Computed values

an O vacancy near the interface of amorphous Al2O3 on amorphous InGaZnO4, 1.4 Å into the amorphous Al2O3 from interface 2 / DFT-r2SCAN (remark: one site in one model; shallow levels aren't counted; a nearby site is lower; a lower state of another sort isn't counted; a lower structure may be missing) / charge state stable throughout the band gap of amorphous InGaZnO4: 2 e
trigonal BaSi2, structure optimized with r2SCAN / DFT-r2SCAN / ρ₀λ product along a (constant mean free path approximation): 25.7 ×10⁻¹⁶ Ω m² / c-axis ρ₀λ figure of merit in the constant-mean-free-path approximation: 34.4 ×10⁻¹⁶ Ω m² / ρλ (constant λ, from direction-averaged σ): 28.1 ×10⁻¹⁶ Ω m²
Ge dangling bond back-bonded to three Ge atoms near the Al2O3/Ge(001) interface, 0.7 Å into the Ge from interface 1, the upper (001) face of Ge against Al2O3, total charge 0, reaction: Ge-H → bare Ge + H in a nearby bond / r2SCAN + harmonic transition-state theory (remark: one path at one site in one model; the bonds that change differ from those named; may include a change elsewhere in the stack; more than one step, with one saddle converged; only H's modes are counted; no tunnelling; not checked against measurements) / forward-rate isotope ratio, H over D, at T = 125 °C: 2.2 / forward-rate isotope ratio, H over D, at T = 400 °C: 1.8 / hydrogen/deuterium rate ratio of the back reaction at 125 °C: 2.1 / hydrogen/deuterium rate ratio of the back reaction at 400 °C: 1.7
manganese–xenon neutral-atom pair in isolation, lowest-energy state found, separate α and β spatial orbitals / scalar-relativistic LDA (remark: unlike r2SCAN's) / net number of unpaired electrons at 1.8 Å: 3